Calculated properties

Crystal  Space group  Case  Method  Remark  Ionization potential [eV]
tetragonal Ca₄P₂O  I4/mmm  (001)-oriented surface  r2SCAN+rVV10  -  3.54
tetragonal DyVO₄  I4₁/a  (001)-oriented surface  r²SCAN  4f levels left out  7.57
PbLa2ZrO7  Imma  (010) surface  r²SCAN  -  5.79
tetragonal RbCaAs  P4/nmm  (001)-oriented surface  r2SCAN+rVV10  -  2.40
monoclinic SrMgCdP₂  P2₁/c  (102)-oriented surface  PBEsol  -  3.81
hexagonal BeO  P6₃/mmc  (0001)-oriented surface  r2SCAN+rVV10  -  7.21
hexagonal Ag₃As₂O₆  P6₃/mcm  (10-14)-oriented surface  r²SCAN  -  6.10
rhombohedral NaNb₃Mo₂O₁₄  R32  (0001)-oriented surface  r²SCAN  -  8.32
hexagonal Ca₃SbBO₃  P6₃/mmc  (11-28)-oriented surface  r²SCAN  -  3.67
trigonal CaP₂O₆N₂H₆  P-3  (01-11)-oriented surface  r2SCAN+rVV10  -  6.62
hexagonal Be₃TaN₃  P-6m2  (0001)-oriented surface  r²SCAN  -  4.52
monoclinic La₂AcWO₆Cl₃  P2₁/m  (1-10)-oriented surface  r2SCAN+rVV10  -  7.02
orthorhombic BaSiS₃  Pnma  (001)-oriented surface  r²SCAN  -  5.37
monoclinic Mg₂As₂O₇  P2₁/c  (110)-oriented surface  r²SCAN  -  7.86
trigonal Nd₂O₂Se  P-3m1  (01-11)-oriented surface  r²SCAN  4f levels left out  4.85
orthorhombic Cr₂VBO₆  Pna2₁  (100)-oriented surface  r²SCAN  -  5.17
monoclinic Na₂Ba₄Ca₃MgB₆N₁₂  C2/m  (100)-oriented surface  r²SCAN  -  3.11
tetragonal ZrTaRu₂SbTe  P-4m2  (112)-oriented surface  r²SCAN  -  4.00
triclinic Hg₄Ti₆Ta₄O₂₅  P-1  (100)-oriented surface  r²SCAN  -  6.41
orthorhombic Cs₂WO₄  Fmm2  (100)-oriented surface  r2SCAN+rVV10  -  6.62
tetragonal AgCu₂TaTe₄  P-42m  (001)-oriented surface  r2SCAN+rVV10  -  4.45
orthorhombic La₃Zn₃As₃N₂  Pmmn  (012)-oriented surface  r2SCAN+rVV10  -  3.56
Ge3F8  P21/c  (101) surface  r2SCAN+rVV10  -  7.68
double perovskite Sr₂MgWO₆  I4/m  (100)-oriented surface  r²SCAN  -  5.99